Computed values

| Formula | Space group | Theory | Remark | Hole mass (harmonic mean over directions) [m_e] |
|---|---|---|---|---|
| Ag2 In1 S1 Sc1 Se3 | P1 | r2SCAN | doubtful | 0.818 |